Simulation summary

* Ge1 Ni3 Si2 Ti3 (P-62m), (10-10) slab, 10.5 Å thin film: GGA-PBEsol vacuum work function 3.70 eV
* In2 Te1, slab model of the (100) surface, ca. 9 Å thick, outermost indium exchanged for silver: GGA-PBEsol vacuum work function 4.76 eV
* Ag4 Sc1 (I4/m), (110) slab, 9.2 Å thin film: HSE (remark: doubtful: it includes the strain energy of another functional's geometry) surface energy per unit area 1.20 J m-2
* Ca2 Pt3 Rh1 (R-3m), substitutional Au on the Pt site (AuPt), 1/12 substitution: PET-OMat-S (machine-learned potential) energy of substitution 0.58 eV